r²SCAN predicts that the Mössbauer hyperfine parameters of 193Ir in orthorhombic Ni2IrSe4 in #74 has an isomer shift against Ir metal (Ir) of -0.56 mm/s.
r²SCAN gives tetragonal Sr2Pd4Ga3Sb in #115 a formation energy of -0.76 eV/atom.
r2SCAN+U gives triclinic MgVO(PO4) in #2 a bulk over shear modulus of 1.76, a longitudinal sound speed of 7.80 km/s, a transverse sound speed of 4.43 km/s, a mean sound speed of 4.93 km/s, a Debye temperature of 657 K and a minimum lattice thermal conductivity of 1.9 W/(m K).
r²SCAN gives monoclinic Sr4Pd2In3 in #12 a field gradient Vzz (Pd) of 7.78 ×10²¹ V/m², a field gradient's asymmetry (Pd) of 0.33, a quadrupole coupling size (Pd) of 124 MHz and a highest NQR line (Pd) of 36.5 MHz.
r²SCAN predicts that Sc3Fe7Ga2 in R-3m has a magnetisation of 0.86 T and a spin polarisation at Fermi level of -26 %.
r2SCAN+rVV10 shifted to the HSE06 gap predicts that Rb2H2Se in C2/c has a refractive index at 589 nm (at 31° from c) of 1.88, a refractive index at 589 nm (along b) of 1.93 and a refractive index at 589 nm (at 52° from a) of 1.93.
r²SCAN gives monoclinic FeSbTe in #14 a states at the Fermi level per eV per atom of its element (Fe 3d) of 0.21, a states at the Fermi level per eV per atom of its element (Sb 5s) of 0.014, a states at the Fermi level per eV per atom of its element (Sb 5p) of 0.066, a states at the Fermi level per eV per atom of its element (Te 5s) of 0.010 and a states at the Fermi level per eV per atom of its element (Te 5p) of 0.080.
r2SCAN+rVV10 predicts that BiSbBr6 in C2 has a hole mass (at 2° from [101]) of 0.99 m_e, a hole mass (along b) of 2.9 m_e and a hole mass (at 4° from [10−1]) of 8.8 m_e.
r2SCAN+rVV10 gives rhombohedral Ca3Bi2Te6 in #166 an electron density of states mass of 0.39 m_e, an effective density of conduction states at 300 K of 6.2e+18 per cm³, a distance to the next conduction band of 0.04 eV, a hole mass of 0.79 m_e, a hole density of states mass of 0.77 m_e and an effective density of valence states at 300 K of 1.7e+19 per cm³.
r²SCAN predicts that tetragonal Ca2MgRh4As3 in #115 has a states at the Fermi level per eV per atom of its element (Ca 3d) of 0.39, a states at the Fermi level per eV per atom of its element (Rh 4d) of 0.67, a states at the Fermi level per eV per atom of its element (As 4s) of 0.022 and a states at the Fermi level per eV per atom of its element (As 4p) of 0.60.
r²SCAN gives hexagonal YMnC2 in #194 a largest spin moment within a sphere of 2.94 μB.
r²SCAN predicts that cubic Y3ZrO in #221 has a reflectance (450 nm) of 49 %, a reflectance (550 nm) of 49 %, a reflectance (633 nm) of 54 % and a reflectance (650 nm) of 53 %.
r2SCAN+rVV10 gives rhombohedral Cs5AgBi2 in #166 an electron effective mass of 0.20 m_e.
r²SCAN predicts that Y6Fe2Al in Immm has an electrons per atom (filled shells, Y 4d) of 2.1, a band centre from the Fermi level (filled shells, Y 4d) of -1.32 eV, an electrons per atom (filled shells, Fe 3d) of 6.8, a band centre from the Fermi level (filled shells, Fe 3d) of -2.18 eV, an electrons per atom (filled shells, Al 3p) of 2.6 and a band centre from the Fermi level (filled shells, Al 3p) of -1.53 eV.
r²SCAN gives ScZrAu2Ga2 in P-6m2 an elastic constant (C11) of 225 GPa, an elastic constant (C12) of 116 GPa, an elastic constant (C13) of 79.3 GPa, an elastic constant (C33) of 138 GPa and an elastic constant (C44) of 62.9 GPa.
r²SCAN gives orthorhombic TiPd2 in #71 a resistivity times mean free path along worst axis of 20.1 ×10⁻¹⁶ Ω m².